Calculated properties

bare amorphous HfO<sub>2</sub> surface, etch step CH3F(g) → CH3 (on 1 O) + F (on 1 Hf), with the surface's O-Hf formed, and Hf-O parted (CH3F breaking its C-F bond), 1.19 nm² cell | ωB97M-V//r²SCAN+rVV10 (remark: not checked against measurements; one patch of a glass that a learned potential made) | E(TS) − E(adsorbed state): 1.13 eV | E<sub>TS</sub> relative to the separated reactants: 0.05 eV | reverse activation energy: 2.01 eV
alpha-quartz SiO<sub>2</sub>, Ag<sub>Si</sub>, net spin 1 μB at charge 0 and 0 μB at charge -1 | DD-r²SCAN (remark: a lower electronic state was found; such values missed their lab check) | reorganization energy in charge state 0, from the optimized geometry of charge state -1: 1.66 eV | reorganization energy in charge state -1, from the optimized geometry of charge state 0: 2.31 eV